Rb2(NH2)Cl in Pmc21 | r2SCAN+rVV10 | density: 3.18 g/cc | formation energy ΔE$_{cp}$ relative to the most competing phases: 18 meV per atom | cohesive energy of the solid: 3.11 eV atom⁻¹
TaNb$_4$Fe$_4$Si$_4$ in I4/m | r2SCAN | density: 7.90 g/cc | formation energy ΔE$_{cp}$ relative to the most competing phases: 17 meV per atom | cohesive energy of the solid: 6.00 eV atom⁻¹ | D(E$_F$): 0.43 per eV per atom
Sc$_5$Ti$_{10}$N$_{18}$ in C2/m | r2SCAN | density: 4.45 g/cc | formation energy ΔE$_{cp}$ relative to the most competing phases: 44 meV per atom | cohesive energy of the solid: 6.46 eV atom⁻¹ | D(E$_F$): 0.10 per eV per atom
magnesium indium sulfide in P2/m | r2SCAN+rVV10 | density: 4.34 g/cc | cohesive energy of the solid: 3.75 eV atom⁻¹; vs experimental value: MgIn2S4 (spinel, Fd-3m): density 4.132 g/cm³ (X-ray density)
Cr$_4$Sb$_2$P$_3$ in P$\bar{1}$ | r2SCAN+rVV10 | density: 5.72 g/cc | formation energy ΔE$_{cp}$ relative to the most competing phases: 61 meV per atom | cohesive energy of the solid: 3.83 eV atom⁻¹ | D(E$_F$): 0.39 per eV per atom
ScVWO$_7$ in R$\bar{3}$m | r2SCAN+rVV10 | density: 4.52 g/cc | formation energy ΔE$_{cp}$ relative to the most competing phases: 94 meV per atom | cohesive energy of the solid: 6.50 eV atom⁻¹
MgBeO$_2$ in P3m1 | r2SCAN | density: 3.20 g/cc | cohesive energy of the solid: 5.56 eV atom⁻¹
ZrTi$_2$C$_3$ in P$\bar{3}$m1 | r2SCAN | density: 5.55 g/cc | formation energy ΔE$_{cp}$ relative to the most competing phases: 61 meV per atom | cohesive energy of the solid: 7.24 eV atom⁻¹ | D(E$_F$): 0.13 per eV per atom
ScZrF$_7$ in I4/mmm | r2SCAN+rVV10 | density: 3.70 g/cc | cohesive energy of the solid: 5.89 eV atom⁻¹
Hf$_3$Si$_5$ in Cmcm | r2SCAN | density: 8.57 g/cc | D(E$_F$): 0.28 per eV per atom
cubic Na3PSe4 in I-43m | r2SCAN | density: 3.56 g/cc | formation energy ΔE$_{cp}$ relative to the most competing phases: -20 meV per atom | cohesive energy of the solid: 3.01 eV atom⁻¹
SnSi$_6$ in P$\bar{3}$m1 | r2SCAN | density: 3.17 g/cc | formation energy ΔE$_{cp}$ relative to the most competing phases: 67 meV per atom | cohesive energy of the solid: 4.40 eV atom⁻¹ | D(E$_F$): 0.11 per eV per atom